{"formula": "theta-Al2Cu", "sg": "I4/mcm", "case": "Zr substituting for Al, 3.12% Zr", "xc": "r²SCAN", "remark": "doubtful: the result may have an error that comes from the set-up or the analysis", "mean distance between the dopant and its 15 nearest neighbours [Å]": 3.044}
{"formula": "φ-AgIn2", "sg": "No. 140", "case": "substitutional Sr impurity at the In site, substituted fraction x = 1/16", "xc": "r²SCAN", "mean distance between the dopant and its 15 nearest neighbours [Å]": 3.561, "lattice volume change on a per-atom basis [%]": 2.347}